Calculated properties

Formula	Symmetry	Method	Result
lithium tungstate-IV	C2/c	hybrid DFT (HSE06)	calculated Eg^dir 5.34 eV
Sr2Nb2O7	Cmc21	DFT (r2SCAN)	electron polaron level depth (E_CBM − ε_pol) 0.86 eV; energy gain on self-trapping of an excess electron 0.23 eV; self-trapping energy of a metal- or metalloid-centered electron polaron 0.23 eV
GaAl3Sb4	P-43m	the study of doping limits (r2SCAN, against HSE06's band edges)	n-type Fermi-level limit below EC -0.45 eV; p-type pinning energy relative to the VBM -0.54 eV
magnesium hafnate	R-3	DFT (r2SCAN)	stabilisation energy of the self-trapped hole relative to the delocalised hole 0.795 eV; self-trapped hole (STH) level above Ev 2.16 eV